| formula | space group | system | functional | result |
|---|---|---|---|---|
| Mg$_{2}$ZnO$_{3}$(010) | C2/m, #12 | 13.6 Å thick film | DFT-PBE | E$_{vac}$ − E$_{VBM}$ 5.15 eV |
| Sn2Ge2TeSe3 | Cm | - | PET-OMat-S (machine-learned potential) | bulk modulus B$_{0}$ 30 GPa |
| BeGePAs | R3m, #160 | substitutional S impurity at the As site, doped with 14.3% sulfur | DFT-PBE | electronic density of states near the Fermi level (within about 0.4 eV) 0.115 states/eV per atom |
| ZnSiAsBi(11$\bar{2}$0) | R3m, #160 | 6.2 Å thick film | PET-OMAD-S (machine-learned potential) | surface formation energy 0.51 J/m^2 |